Crystal	Symmetry	System	Theory	Remark	Result
1T-HfS2	-	Ag substituting for Hf (Ag(Hf))	G₀W₀@r²SCAN + r²SCAN+rVV10 relaxation energies	less sure for a partly filled d or f shell; a lower state may be missing; not converged with the cell's size; not checked against measurements	charge-state transition level (-1/-2) referenced to the VBM 0.97 eV
diffusion of the pair of substitutional Cl and a vacancy on Ir sites along the Σ5 (310)[001] symmetric tilt grain boundary in CsCl-type IrAl	-	-	GGA-PBEsol	not checked against measurements; a lower path may exist	migration barrier E_m, [001] direction 2.60 eV
bixbyite In2O3	Ia-3	C on O's site next to interstitial H, charge 0, spin 1/2, about C1 symmetry, nucleus: In with 5 O at 2.12 to 2.22 Å, 1 H at 2.21 Å and 1 C at 2.48 Å, 2.48 Å from the atom with the most spin	PBEsol on HSE06 geometries	this charge is never the stable one; the isotropic part lacks core polarization	A_iso(¹¹⁵In) 61.2 MHz; axial hyperfine parameter b for indium-115 (with A∥ = a + 2b) 21.0 MHz
AlP (F-43m) with Ge on 6.25% of the Al sites (1.5×10²¹ cm⁻³)	-	periodic array of neutral dopants, at the undoped r2SCAN lattice, no spin-orbit coupling	HSE06 on r²SCAN geometries	not checked against measurements	E_F relative to the CB edge (undoped host, equal number of excess electrons, jellium countercharge) 0.548 eV
the reaction Ru(C2H5)Cp(CO)2* + O* → Ru(C2H5)Cp(CO)* + CO2* on Ru(10-15)	-	-	harmonic transition-state theory on RPBE//rev-vdW-DF2	an adsorbate's ring lies on the surface, and has nearly left its metal; a lower path, on which other bonds change too, may exist; a much lower path may exist	log10(k_rev/s⁻¹) at 300 °C, per site at unit coverages -12.2
gaseous Fe(chd)(CO)3	-	name: tricarbonyl(1,3-cyclohexadiene)iron	ωB97M-V//ωB97X-D3(BJ)	-	Fe 3d AO contribution to the ionized MO (vertical ionization) 54 %; C 2p AO contribution to the ionized MO (vertical ionization) 31 %; O 2p AO contribution to the ionized MO (vertical ionization) 7 %; hole-orbital RMS radius (vertical ionisation) 1.6 Å
hexagonal GaN	-	Zn-Be pair (Zn(Ga)–Be(i)), charge +1, atom: Be with 3 N at 1.65 to 1.75 Å, 1 Zn at 2.23 Å and 4 Ga at 2.27 to 2.61 Å, part of the defect	PBEsol ΔSCF on r²SCAN geometries	such values missed their lab check, which had only other elements	Be 1s core-level binding energy shift relative to substitutional Be on the Ga site in charge state -1 2.10 eV
WO3 with an amorphous structure	-	reaction W-O + HBr → W-Br + H-O of one molecule with one W-O bond, at the bond with the lowest transition state found	PBE0-D3(BJ) on r²SCAN+rVV10 geometries	barely checked against measurements; a learned potential made the glass; its cells are open ones, with large voids; probably about 0.2 eV too low, to judge by coupled cluster on molecules; the search is unsure in glasses with a metal; the molecule may have easier ways to react; the attacked bond doesn't fully break	activation energy relative to the molecule's lowest-energy state next to the bond 0.39 eV
InAlP2 (P-4m2) with Cd on 6.25% of the In sites (6.8×10²⁰ cm⁻³)	-	ordered alloy, periodic array of neutral dopants, at the undoped r2SCAN lattice, no spin-orbit coupling	TASK on r²SCAN geometries	not checked against measurements	Fermi level position below the valence band maximum 0.201 eV; E_CBM − E_F 2.741 eV
amorphous In-Ga oxide (In:Ga = 1:2)	-	O atom (bonded to 2 In and 1 Ga; 3.43 Å from the defect) at an O vacancy holding two H (charge 0; as two H on metals; the missing O was bonded to 1 In and 2 Ga; nearest metals Ga at 2.0 Å, Ga at 2.2 Å, In at 2.3 Å, Ga at 2.8 Å and Ga at 3.5 Å)	HSE06 on r²SCAN geometries	such values missed their lab check; a learned potential made the glass	¹⁷O quadrupole coupling C_Q (eQV_zz/h) 4.85 MHz
Si adlayer on the Ir(100) surface	-	1.19 nm² cell	rev-vdW-DF2	lies above a mixture of thinner and denser layers in rev-vdW-DF2	average formation energy per adsorbed species at 8.4 per square nanometre, relative to SiH4 and H2 in the gas phase -1.91 eV
solid Co(C12H12) (C12H12 has SMILES c1c[cH-]c(CCc2ccc[cH-]2)c1)	-	molecular crystal, space group P-3c1, 18 formula units per primitive cell	r²SCAN+rVV10//rev-vdW-DF2	the same calculation in rev-vdW-DF2 missed its lab check on differences between like compounds	magnitude of the static lattice energy (vibrations neglected) 104.0 kJ/mol; latent heat of sublimation at 298 K, estimated by subtracting 2RT from the static energy 99.1 kJ/mol
In on S's site in free-standing monolayer 1T-SnS2	-	-	rev-vdW-DF2	a further charge may be stable	favoured charge state q for E_F in the middle of the gap 1 e
hydroxylated anatase TiO2(001) surface with a terminal OH density of 4.7 nm⁻²	-	reaction O-H* + Ti(C5Me5)(OMe)3 → O-Ti(OMe)3* + C5Me5H (first ligand exchange), 1.28 nm² cell	transition-state theory on r²SCAN+rVV10	this method missed its lab check on barriers; a barrierless path may exist; a lower path may exist	log10(k/s⁻¹) from the adsorbed state at 100 °C -4.5; log10(k/s⁻¹) from the adsorbed state at 200 °C -0.8; log10(k/s⁻¹) from the adsorbed state at 300 °C 1.6; log10(k/s⁻¹) from the adsorbed state at 400 °C 3.3
amorphous In-Ga-Zn-O (In:Ga:Zn = 3:2:1)	-	O atom (bonded to 2 In and 1 Ga; 3.36 Å from the defect) at an O vacancy holding two H (charge 0; as two H on metals; the missing O was bonded to 2 In, 1 Ga and 1 Zn; nearest metals Zn at 1.7 Å, Ga at 2.0 Å, In at 2.8 Å, In at 2.8 Å and In at 3.2 Å)	HSE06 on r²SCAN geometries	such values missed their lab check; a learned potential made the glass; includes a lasting rearrangement of the glass	¹⁷O quadrupole coupling C_Q (eQV_zz/h) 4.58 MHz
reaction CH3* → CH2* + H* on Si-terminated CoSi2(111) precovered with 5.4 CH3 per nm²	-	1.12 nm² cell	optB88-vdW//rev-vdW-DF2	the same calculation in rev-vdW-DF2 missed its lab check on clean surfaces' barriers; the surface itself rearranges; counts from the reactant's rearranged layer	E_a of the reverse step, with the products adsorbed apart as the reference 0.65 eV; TS energy shift, covered minus clean surface, gas-referenced -0.08 eV